| compound | symmetry | functional | result |
|---|---|---|---|
| CaBi2S4 | #62 | r2SCAN+rVV10 shifted to the HSE06 gap | refractive index at long wavelengths 3.02; electronic permittivity 9.09; refractive index at 589 nm 3.42; birefringence at long wavelengths 0.052; birefringence at 589 nm 0.020; onset of direct absorption at 1 per μm 2.45 eV |
| CsPbPuS3 | #11 | r2SCAN+rVV10 shifted to the HSE06 gap | refractive index at long wavelengths 2.30; electronic permittivity 5.30; refractive index at 589 nm 2.48; birefringence at long wavelengths 0.139; birefringence at 589 nm 0.250; onset of direct absorption at 1 per μm 2.26 eV |
| Na3Ca2TaSe6 | #12 | r2SCAN+rVV10 shifted to the HSE06 gap | refractive index at long wavelengths 2.61; electronic permittivity 6.84; refractive index at 589 nm 3.55; birefringence at long wavelengths 0.113; birefringence at 589 nm 0.296; onset of direct absorption at 1 per μm 2.04 eV |
| Na3Tm3TeSe8 | #166 | r2SCAN+rVV10 shifted to the HSE06 gap | refractive index at long wavelengths 2.75; electronic permittivity 7.57; refractive index at 589 nm 3.35; birefringence at long wavelengths 0.308; birefringence at 589 nm 0.753; onset of direct absorption at 1 per μm 2.20 eV |
| C6H16F2N4O2 | #1 | r2SCAN+rVV10 shifted to the HSE06 gap | refractive index at long wavelengths 1.57; electronic permittivity 2.48; refractive index at 589 nm 1.59; birefringence at long wavelengths 0.098; birefringence at 589 nm 0.103; Abbe number 62 |
| CaGdAl3O7 | #4 | r2SCAN shifted to the HSE06 gap | refractive index at long wavelengths 1.73; electronic permittivity 2.98; refractive index at 589 nm 1.74; birefringence at long wavelengths 0.012; birefringence at 589 nm 0.014; Abbe number 55 |
| HgZrTeO6 | P-31c | r2SCAN shifted to the HSE06 gap | refractive index at long wavelengths 2.06; electronic permittivity 4.24; refractive index at 589 nm 2.12; birefringence at long wavelengths 0.094; birefringence at 589 nm 0.094; Abbe number 23 |
| K3LiPb3O8 | #166 | r2SCAN shifted to the HSE06 gap | refractive index at long wavelengths 1.98; electronic permittivity 3.93; refractive index at 589 nm 2.07; birefringence at long wavelengths 0.129; birefringence at 589 nm 0.151; onset of direct absorption at 1 per μm 2.97 eV |